Simulation summary

compound	symmetry	theory	mean interband ε2 from 800 to 2500 nm
PtAg5	Cmmm	DFT-r2SCAN	30